Calculations on amorphous Ga61Si24In8Zn7 oxide with r2SCAN+rVV10 (remark: a learned potential made the glass) yield a harmonic heat capacity (100 K) of 0.213 J/(g K), a harmonic heat capacity (150 K) of 0.317 J/(g K), a harmonic heat capacity (200 K) of 0.399 J/(g K), a harmonic heat capacity (250 K) of 0.463 J/(g K), a harmonic heat capacity (300 K) of 0.514 J/(g K) and a harmonic heat capacity (400 K) of 0.583 J/(g K). Calculations on amorphous Zr90Ti10 oxide with r2SCAN+rVV10 (remark: a learned potential made the glass) yield a harmonic heat capacity (100 K) of 0.176 J/(g K), a harmonic heat capacity (150 K) of 0.284 J/(g K), a harmonic heat capacity (200 K) of 0.368 J/(g K), a harmonic heat capacity (250 K) of 0.430 J/(g K), a harmonic heat capacity (300 K) of 0.474 J/(g K) and a harmonic heat capacity (400 K) of 0.531 J/(g K). With hybrid DFT (HSE06), we obtain for C_i in amorphous lanthanum-oxygen (40 at.% La and 60 at.% O) (average over sites) (remark: this method failed its lab check; a learned potential made the glass) a transition level above valence band (-2/-3) of 3.54 eV, a transition level below conduction band (-2/-3) of 1.25 eV, a transition level above valence band (-3/-4) of 3.66 eV, a transition level below conduction band (-3/-4) of 1.13 eV, a transition level above valence band (+4/+2) of 2.98 eV and a transition level below conduction band (+4/+2) of 1.81 eV. With hybrid DFT (HSE06), we obtain for Cl_i in amorphous hafnium-oxygen (33.3 at.% Hf and 66.7 at.% O) (average over sites) (remark: this method missed its lab check; a learned potential made the glass; only 2 of 6 sites gave a value) a vertical level above valence band (charge -1 to 0) of 0.04 eV and a vertical level below conduction band (charge -1 to 0) of 5.64 eV. Calculations on amorphous Nb54Ta37Hf9 oxide with r2SCAN+rVV10 (remark: a learned potential made the glass) yield a density of 5.76 g/cm³. Calculations on amorphous La0.53Zr0.4Te0.07Ox with r2SCAN+rVV10 (remark: a learned potential made the glass) yield a harmonic heat capacity (100 K) of 0.176 J/(g K), a harmonic heat capacity (150 K) of 0.255 J/(g K), a harmonic heat capacity (200 K) of 0.311 J/(g K), a harmonic heat capacity (250 K) of 0.350 J/(g K), a harmonic heat capacity (300 K) of 0.377 J/(g K) and a harmonic heat capacity (400 K) of 0.410 J/(g K). Calculations on Sb on Si's site in amorphous ZrSiO4 with hybrid DFT (HSE06) (remark: this method missed its lab check; a learned potential made the glass) yield a standard deviation over sites of the vertical level above valence band (charge +1 to 0) of 0.21 eV, a standard deviation over sites of the vertical level above valence band (charge 0 to +1) of 0.47 eV, a standard deviation over sites of the vertical level above valence band (charge 0 to -1) of 0.46 eV and a standard deviation over sites of the vertical level above valence band (charge -1 to 0) of 0.23 eV. With r2SCAN+rVV10, we obtain for amorphous germanium-arsenic-tellurium (20 at.% Ge, 30 at.% As and 50 at.% Te) (remark: a learned potential made the glass; this method failed its lab check; its conductivities tend to be low) a Allen-Feldman thermal conductivity (600 K) of 0.137 W/(m K). With r2SCAN+rVV10, we obtain for amorphous Sn62Ga26W12 oxide (remark: a learned potential made the glass; this method failed its lab check; its conductivities tend to be low) a Allen-Feldman thermal conductivity (100 K) of 0.378 W/(m K), a Allen-Feldman thermal conductivity (150 K) of 0.507 W/(m K), a Allen-Feldman thermal conductivity (200 K) of 0.598 W/(m K), a Allen-Feldman thermal conductivity (250 K) of 0.663 W/(m K), a Allen-Feldman thermal conductivity (400 K) of 0.768 W/(m K) and a Allen-Feldman thermal conductivity (500 K) of 0.801 W/(m K). Calculations on amorphous SnSiOx (Sn:Si = 73:27) with r2SCAN with HSE06's shift (remark: a learned potential made the glass) yield a refractive index at 633 nm of 1.884. Calculations on amorphous Hf0.51Ba0.17Al0.16Ta0.16Ox with r2SCAN+rVV10 (remark: a learned potential made the glass) yield a density of 7.553 g/cm³, a Young's modulus of 109.362 GPa, a mean coordination of the cations of 6.255, a mean bond length of 2.214 Å and a formation energy of -3.484 eV/atom. With r2SCAN+rVV10, we obtain for amorphous Si70Zn30 oxide (remark: a learned potential made the glass) a density of 2.89 g/cm³. With r2SCAN+rVV10, we obtain for amorphous Si68H20N12 at 2.154 g/cm³ (remark: a learned potential made the glass) a harmonic heat capacity (100 K) of 0.289 J/(g K), a harmonic heat capacity (150 K) of 0.462 J/(g K), a harmonic heat capacity (200 K) of 0.602 J/(g K), a harmonic heat capacity (250 K) of 0.709 J/(g K), a harmonic heat capacity (300 K) of 0.790 J/(g K) and a harmonic heat capacity (400 K) of 0.900 J/(g K). With DFT (r2SCAN), we obtain for amorphous W0.57B0.31Nb0.12 (remark: a learned potential made the glass) a Kubo-Greenwood resistivity at 300 K of 171 μΩ cm. Calculations on amorphous aluminum yttrium silicon oxynitride (Al0.6Y0.26Si0.14O0.92N0.433) with r2SCAN+rVV10 (remark: a learned potential made the glass; this method failed its lab check; its conductivities tend to be low) yield a Allen-Feldman thermal conductivity (100 K) of 0.441 W/(m K), a Allen-Feldman thermal conductivity (150 K) of 0.661 W/(m K), a Allen-Feldman thermal conductivity (200 K) of 0.825 W/(m K), a Allen-Feldman thermal conductivity (250 K) of 0.944 W/(m K), a Allen-Feldman thermal conductivity (400 K) of 1.14 W/(m K) and a Allen-Feldman thermal conductivity (500 K) of 1.21 W/(m K). With hybrid DFT (HSE06), we obtain for F_i in amorphous aluminum-magnesium-oxygen (28.6 at.% Al, 14.3 at.% Mg and 57.1 at.% O) (remark: this method missed its lab check; a learned potential made the glass) a standard deviation over sites of the vertical level above valence band (charge 0 to -1) of 0.54 eV.